Simulation summary

Q: What does r2SCAN+U give for CoVO4 (space group #12)?
A: The density is 4.43 g/cm^3 and the decomposition energy (negative if stable) is 55 meV per atom.

Task: estimate the DFT-r2SCAN result for ordered Hf0.75Zr2.25O (space group #155).
Answer: density 8.31 g/cm^3, decomposition energy (negative if stable) 2 meV per atom, cohesive energy 6.62 eV/atom and DOS at E_F 0.35 per eV per atom

Task: estimate the DFT-r2SCAN result for Ag2Ru2O7 (space group #74).
Answer: density 6.85 g/cm^3, cohesive energy 4.21 eV/atom and DOS at E_F 0.38 per eV per atom

Q: What does DFT-r2SCAN give for Hf2Zr4Ru5Pd2Ag2 (space group I4/mmm)?
A: The density is 10.68 g/cm^3, the decomposition energy (negative if stable) is 34 meV per atom, the cohesive energy is 6.04 eV/atom and the DOS at E_F is 0.27 per eV per atom.

Q: What does DFT-r2SCAN give for Na2ThMoO6 (space group #33)?
A: The density is 5.12 g/cm^3, the decomposition energy (negative if stable) is 141 meV per atom and the cohesive energy is 5.75 eV/atom.

Q: What does DFT-r2SCAN give for TiNi2Cd3 (space group Fd-3m)?
A: The density is 8.68 g/cm^3, the decomposition energy (negative if stable) is 15 meV per atom, the cohesive energy is 3.07 eV/atom and the DOS at E_F is 0.39 per eV per atom.

Task: estimate the DFT-r2SCAN result for Ba24IrO(BO2)(BO3)7P7 (space group Cm).
Answer: density 4.80 g/cm^3, decomposition energy (negative if stable) 70 meV per atom and cohesive energy 5.48 eV/atom

Q: What does DFT-r2SCAN give for Zr8C7As2 (space group P-3m1)?
A: The density is 6.24 g/cm^3, the cohesive energy is 7.06 eV/atom and the DOS at E_F is 0.164 per eV per atom.

Q: What does r2SCAN+rVV10 give for RaLaYSnOS (space group P4/nmm)?
A: The density is 6.20 g/cm^3, the cohesive energy is 5.47 eV/atom and the DOS at E_F is 0.084 per eV per atom.

Task: estimate the r2SCAN+U result for Li2Ni7O8 (space group #164).
Answer: density 6.08 g/cm^3 and decomposition energy (negative if stable) 6 meV per atom

Q: What does DFT-r2SCAN give for Hf5Hg3N3 (space group #160)?
A: The density is 14.46 g/cm^3, the decomposition energy (negative if stable) is 36 meV per atom, the cohesive energy is 5.42 eV/atom and the DOS at E_F is 0.45 per eV per atom.

Task: estimate the DFT-r2SCAN result for Ti3Mo2Au3C4 (space group #164).
Answer: density 10.70 g/cm^3, decomposition energy (negative if stable) 41 meV per atom, cohesive energy 6.01 eV/atom and DOS at E_F 0.47 per eV per atom

Task: estimate the DFT-r2SCAN result for Ca2AsN3 (space group Cmc21).
Answer: density 3.62 g/cm^3, decomposition energy (negative if stable) 24 meV per atom and cohesive energy 4.35 eV/atom

Q: What does DFT-r2SCAN give for Ba2Os2Cu4As3P2 (space group #139)?
A: The density is 7.91 g/cm^3, the cohesive energy is 4.49 eV/atom and the DOS at E_F is 0.476 per eV per atom.

Q: What does DFT-r2SCAN give for Ca7Pb2Ge7F48 (space group #146)?
A: The density is 3.76 g/cm^3, the decomposition energy (negative if stable) is 10 meV per atom and the cohesive energy is 4.57 eV/atom.

Q: What does DFT-PBEsol give for ScZr3Si4Te4 (space group P4mm)?
A: The density is 6.40 g/cm^3, the decomposition energy (negative if stable) is 33 meV per atom and the DOS at E_F is 0.36 per eV per atom.

Task: estimate the DFT-PBEsol result for MgPtGe (space group #189).
Answer: density 9.72 g/cm^3 and DOS at E_F 0.35 per eV per atom

Task: estimate the r2SCAN+rVV10 result for Zr2FeNiSb2 (space group I-42d).
Answer: density 8.02 g/cm^3, decomposition energy (negative if stable) -41 meV per atom and cohesive energy 5.26 eV/atom

Task: estimate the r2SCAN+rVV10 result for BaCuP (space group #194).
Answer: density 5.58 g/cm^3, cohesive energy 4.20 eV/atom and DOS at E_F 0.113 per eV per atom

Q: What does DFT-r2SCAN give for Cu2Mo4O13 (space group #2)?
A: The density is 4.26 g/cm^3, the decomposition energy (negative if stable) is 38 meV per atom and the cohesive energy is 5.33 eV/atom.

Q: What does DFT (LDA) give for Ru3Sn (space group #63)?
A: The density is 11.82 g/cm^3, the decomposition energy (negative if stable) is 208 meV per atom and the DOS at E_F is 0.82 per eV per atom.

Task: estimate the DFT-r2SCAN result for Sc18Hf4Zn41 (space group #1).
Answer: density 6.46 g/cm^3, decomposition energy (negative if stable) 25 meV per atom, cohesive energy 2.87 eV/atom and DOS at E_F 0.54 per eV per atom

Task: estimate the DFT-r2SCAN result for V3Ru2Au2 (space group I4/mmm).
Answer: density 11.98 g/cm^3, decomposition energy (negative if stable) 75 meV per atom, cohesive energy 4.97 eV/atom and DOS at E_F 0.63 per eV per atom

Task: estimate the r2SCAN+U result for Mg3V5O8 (space group #166).
Answer: density 4.82 g/cm^3